DFT results

- interstitial H in amorphous In-Ga-Zn oxide (In:Ga:Zn = 2:2:1), 168-atom sample no. 7: HSE06 + transition-state theory with r2SCAN prefactors (remark: a learned potential made the glass; the activation energy is too high, to judge by measurements) activation energy of the defect's diffusivity (charge +1, 100 to 400 °C) 1.02 eV, log10 of the diffusivity's Arrhenius prefactor in cm²/s (charge +1, 100 to 400 °C) -1.7
- a-SnO₂:H_i, 156-atom sample no. 4: HSE06 (relaxed in HSE06) + transition-state theory with r2SCAN prefactors (remark: a learned potential made the glass; the activation energy is too high, to judge by measurements on In-Ga-Zn oxides) activation energy of the defect's diffusivity (charge +1, 100 to 400 °C) 1.21 eV, log10 of the diffusivity's Arrhenius prefactor in cm²/s (charge +1, 100 to 400 °C) -1.8
- interstitial H in amorphous In-Sn oxide (In:Sn = 5:1), 155-atom sample no. 3: HSE06 (relaxed in HSE06) + transition-state theory with r2SCAN prefactors (remark: a learned potential made the glass; the activation energy is too high, to judge by measurements on In-Ga-Zn oxides) activation energy of the defect's diffusivity (charge +1, 100 to 400 °C) 1.36 eV, log10 of the diffusivity's Arrhenius prefactor in cm²/s (charge +1, 100 to 400 °C) -0.6
- an O vacancy in amorphous Ga2O3, 180-atom sample no. 1: HSE06 + transition-state theory with r2SCAN prefactors (remark: a learned potential made the glass; not checked against measurements) activation energy of the defect's diffusivity (charge +2, 100 to 400 °C) 2.04 eV, log10 of the diffusivity's Arrhenius prefactor in cm²/s (charge +2, 100 to 400 °C) -0.4
- H at an interstitial site in amorphous In-Sn-Zn oxide (In:Sn:Zn = 3:1:2 at. ratio), mean over samples: HISS + transition-state theory with r2SCAN prefactors (remark: a learned potential made the glass; the activation energy is too high, to judge by measurements on In-Ga-Zn oxides) activation energy of the defect's diffusivity (charge +1, 100 to 400 °C) 1.16 eV
- oxygen vacancy in amorphous indium–gallium–zinc oxide (In:Ga:Zn atomic ratio 2:1:2), 161-atom sample no. 1: HISS + transition-state theory with r2SCAN prefactors (remark: a learned potential made the glass; not checked against measurements; corrected for the glass's own relaxation) activation energy of the defect's diffusivity (charge +2, 100 to 400 °C) 1.79 eV, log10 of the diffusivity's Arrhenius prefactor in cm²/s (charge +2, 100 to 400 °C) 0.4
- H at an interstitial site in amorphous In-Sn-Zn oxide (In:Sn:Zn = 1:1:1 at. ratio), 150-atom sample no. 2: HISS + transition-state theory with r2SCAN prefactors (remark: a learned potential made the glass; the activation energy is too high, to judge by measurements on In-Ga-Zn oxides) activation energy of the defect's diffusivity (charge +1, 100 to 400 °C) 1.77 eV, log10 of the diffusivity's Arrhenius prefactor in cm²/s (charge +1, 100 to 400 °C) -0.5
- interstitial H in amorphous InGaZnO4 of low density (5.24 g/cm³), 168-atom sample no. 8: HSE06 (relaxed in HSE06) + transition-state theory with r2SCAN prefactors (remark: a learned potential made the glass; the activation energy is too high, to judge by measurements) activation energy of the defect's diffusivity (charge +1, 100 to 400 °C) 1.25 eV, log10 of the diffusivity's Arrhenius prefactor in cm²/s (charge +1, 100 to 400 °C) -2.6
- H at an interstitial site in amorphous In-Ga-Mg oxide (In:Ga:Mg = 1:1:1 at. ratio), 154-atom sample no. 3: r2SCAN + transition-state theory (remark: a learned potential made the glass; the activation energy is too high, to judge by measurements on In-Ga-Zn oxides) activation energy of the defect's diffusivity (charge +1, 100 to 400 °C) 1.54 eV, log10 of the diffusivity's Arrhenius prefactor in cm²/s (charge +1, 100 to 400 °C) -1.0
- H at an interstitial site in amorphous In-Si-Zn oxide (In:Si:Zn = 3:1:2 at. ratio), 145-atom sample no. 6: HSE06 (relaxed in HSE06) + transition-state theory with r2SCAN prefactors (remark: a learned potential made the glass; the activation energy is too high, to judge by measurements on In-Ga-Zn oxides) activation energy of the defect's diffusivity (charge +1, 100 to 400 °C) 1.06 eV, log10 of the diffusivity's Arrhenius prefactor in cm²/s (charge +1, 100 to 400 °C) -1.8
- H at an interstitial site in amorphous In-Hf-Zn oxide (In:Hf:Zn = 3:1:2 at. ratio), 145-atom sample no. 4: DD-PBE0 + transition-state theory with r2SCAN prefactors (remark: a learned potential made the glass; the activation energy is too high, to judge by measurements on In-Ga-Zn oxides) activation energy of the defect's diffusivity (charge +1, 100 to 400 °C) 1.17 eV, log10 of the diffusivity's Arrhenius prefactor in cm²/s (charge +1, 100 to 400 °C) -2.5